Task: estimate the revPBE+D3(BJ) result for wurtzite BP.
Answer: hole eff. mass (directional harmonic avg.) 0.358 m0

Task: estimate the PET-OMat-S (machine-learned potential) result for cubic AgCuPt (F-43m, No. 216).
Answer: min. optical phonon freq. at Γ (imag. as negative) 130.1 cm-1